Formula; Symmetry; Functional; ΔHf [eV per atom]
Nb₇Pt₄Ta; I4mm; DFT (PBEsol); -0.39
La₄OZn₂; I4/mmm; hybrid DFT (HSE06); -0.99
TiMo2Ir; F-43m; DFT (r2SCAN); -0.34
CdSSeSn; R3̄m; hybrid DFT (HSE06); -0.48